formula & case & method & remark & result \\
\hline
amorphous Al2O3 with 7.2 OH per nm² & reaction C2H5O* + H2 → EtOH + H* at a full inhibitor layer of ethanol (bound by EtOH + OH* → C2H5O* + H2O; 5.4 per nm²), 1.11 nm² cell & r2SCAN+rVV10 & one patch of a glass that a learned potential made; the reference surface relaxed to a lower form; the slab has a lower form & d_TS(H–O) of the bond formed in the reaction 1.33 Å; d_TS(H–Al) of the bond formed in the reaction 1.77 Å; interatomic H–H distance at the TS for a bond that breaks 0.91 Å; O-Al interatomic distance at the TS geometry (shorter of two bonds broken in the reaction) 1.87 Å; oxygen–aluminum distance in the transition state for the longer of the two such bonds broken in the reaction 2.98 Å; lower bound on the imaginary frequency along the reaction coordinate at the transition state 354 cm-1 \\
silanol-terminated SiO₂(101) in the α-cristobalite structure, α_OH = 4.9 OH/nm² (single silanols only) & reaction O-AlMe(OiPr)* + H2O + H2O → O-Al(OH)(OiPr)* + CH4 + H2O (co-reactant's ligand exchange; following O-H* + AlMe2(OiPr) → O-AlMe(OiPr)* + CH4; the grafted Al is bonded to one O and one OH of the surface), surface supercell of 1.63 nm² & r2SCAN+rVV10 & - & d(H–O) at the TS (bond formed) 1.01 Å; d(H–C) at the TS (bond formed) 1.51 Å; d(Al–O) at the TS (bond formed) 1.77 Å; R(O-H) in the transition-state geometry, shorter of the two bonds broken 1.17 Å; TS bond length of the longer of the two O–H bonds that are cleaved 1.62 Å; TS bond length of the Al–C bond that is cleaved 2.05 Å \\